DFT results

According to r²SCAN, the (10-10) face of ZnLiP in No. 194 (remark: perhaps lowered by a distortion) has a surface energy σ of 0.52 J m-2.
At the r²SCAN level, the (0 1 0) face of CuRhTa in No. 63 shows a surface energy σ of 2.14 J m-2.
At the r²SCAN level, the (1 3 0) face of CuMn3La4Si4B12 in No. 21 shows a surface energy σ of 1.53 J m-2.
According to r²SCAN, the (0001) face of Fe3VSc2 in No. 194 has a surface energy σ of 2.11 J m-2.
According to r²SCAN, the (0 5 1) face of Ir5NiCo4 in No. 38 has a surface energy σ of 2.43 J m-2.
At the r2SCAN+rVV10 level, the (1 3 0) face of TaLaON2 in No. 74 shows a surface energy σ of 1.82 J m-2.
At the r2SCAN+rVV10 level, the (3 1 2) face of Cd4HgS5 in No. 82 shows a surface energy σ of 0.54 J m-2.
According to r²SCAN, the (0 0 1) face of ZrZnN2 in No. 141 has a surface energy σ of 1.04 J m-2.
At the r²SCAN level, the (105) surface of MnFe2Al2 in I4mm shows a surface energy σ of 1.84 J m-2.
According to r²SCAN, the (1 0 1) face of PtNi in No. 141 has a surface energy σ of 2.04 J m-2.
According to r2SCAN+rVV10, the (1 1 -1) face of FeKSe2 in No. 15 (remark: may be polar) has a surface energy σ of 0.43 J m-2.
At the r²SCAN level, the (3-2-12) face of WNa6O6 in No. 148 shows a surface energy σ of 0.60 J m-2.